We ran r²SCAN + harmonic transition-state theory on a near-interface Si dangling bond backed by three C, Al2O3 on 4H-SiC(0001) (0.9 Å into the 4H-SiC from interface 1, the Si face, (0001), of 4H-SiC against Al2O3, total charge 0, reaction: Si-H + H′2 → Si-H′ + HH′) (remark: one path at one site in one model; only H's modes are counted; no tunnelling; the same calculation in HSE06 missed its lab check) and found that its H/D KIE for the forward step at 125 °C is 3.1, its H/D KIE for the forward step at 400 °C is 2.4, its KIE (kH/kD) of the reverse reaction at 125 °C is 3.2 and its KIE (kH/kD) of the reverse reaction at 400 °C is 2.4.
We ran r²SCAN + harmonic transition-state theory on a regular O atom near the interface of SiO2 on Si(110) (0.7 Å into the amorphous SiO2 from interface 1, total charge +1, reaction: H in a bond of the channel → H on the interface's O) (remark: one path at one site in one model; the reactants have a lower arrangement; only H's modes are counted; no tunnelling; not checked against measurements) and found that its H/D KIE for the forward step at 125 °C is 2.4 and its H/D KIE for the forward step at 400 °C is 1.8.